Computed values

crystal, case, theory, remark, result
cubic Y₂O₃, "Oᵢ-Ge_Y associate, charge 0, spin 1/2, on the Y site with 6 O at a mean 2.28 Å, about C1 symmetry, nucleus: O with 4 Y at 2.24 to 2.38 Å and 1 O at 2.56 Å, 2.56 Å from the atom with the most spin", r²SCAN on HSE06 geometries, this charge is never the stable one; in a test radical the isotropic part was over 25% off the all-electron value, isotropic hyperfine interaction with the oxygen-17 nucleus -15.8 MHz; uniaxial hyperfine constant b of the oxygen-17 nucleus (A∥ = a + 2b) -8.67 MHz
"Ti substituted at Al sites of the NiAl(110)/wurtzite AlN(0001̄) coincidence interface, N-terminated on the AlN side", "one solute per 0.93 nm² of interface, lattice-matched at 8:11 surface cells with a 12.4° twist, mismatch strain of 3.7% and -2.7% taken up by AlN", RPBE, "the same calculation in r2SCAN missed its lab check; an idealized interface, with no sites tried inside the AlN; the conductor would break within itself first", "free-surface minus interface segregation energy per solute atom (Rice-Wang, negative = embrittling), with the solute on the NiAl fracture surface 0.41 eV"